Calculated properties

compound, system, method, remark, result
non-crystalline In–Ga–Zn oxide with [In]:[Ga]:[Zn] = 2:3:1, "13 O atoms (those within 4 Å of the defect) at an O vacancy holding one H (charge -1; as H on metal; the missing O was bonded to 1 In, 1 Ga and 1 Zn; nearest metals In at 1.8 Å, Zn at 2.1 Å, Ga at 2.3 Å, In at 3.2 Å and In at 3.3 Å)", r²SCAN, "not checked against measurements; a learned potential made the glass; it may ionize in a larger cell; metals trap two of the electrons, and in HSE06 such forms are almost never as stable as charge +1; includes a lasting rearrangement of the glass; without the cell's charged background, about 0.2 eV higher per unit of positive charge", mean initial-state ΔEB(O 1s) relative to the same atoms with no defect -0.21 eV
InGaZnO₄ (amorphous), "10 O atoms (those within 4 Å of the defect) at an O vacancy (charge +2; the missing O was bonded to 3 In; nearest metals In at 2.1 Å, In at 2.2 Å, In at 2.4 Å, Ga at 3.2 Å and In at 3.3 Å)", r²SCAN, "not checked against measurements; a learned potential made the glass; without the cell's charged background, about 0.2 eV higher per unit of positive charge", mean initial-state ΔEB(O 1s) relative to the same atoms with no defect 0.40 eV
non-crystalline In–Ga–Zn oxide with [In]:[Ga]:[Zn] = 1:3:6, "84 O atoms, undefected host, quenched structure no. 6", r²SCAN, not checked against measurements; a learned potential made the glass, "mean initial-state O 1s BE of the 6 atoms with a first shell of 1 In, 1 Ga and 1 Zn minus that of all O atoms -0.25 eV; mean initial-state O 1s BE of the 6 atoms with a first shell of 1 In, 1 Ga and 2 Zn minus that of all O atoms -0.01 eV; initial-state O 1s core-electron binding energy (CEBE) relative to the mean of all O atoms, averaged across the 9 with bonds to 4 Zn -0.01 eV"
non-crystalline In–Ga–Zn oxide with [In]:[Ga]:[Zn] = 5:1:6, "16 non-hydroxyl O atoms (those within 4 Å of the defect) at an O vacancy holding two H (charge +2; as one H on metal and a hydroxyl; the missing O was bonded to 1 In and 2 Zn; nearest metals Zn at 1.9 Å, Zn at 2.0 Å, In at 2.2 Å, Zn at 2.7 Å and Zn at 3.1 Å)", r²SCAN, "not checked against measurements; a learned potential made the glass; without the cell's charged background, about 0.2 eV higher per unit of positive charge", mean initial-state ΔEB(O 1s) relative to the same atoms with no defect -0.06 eV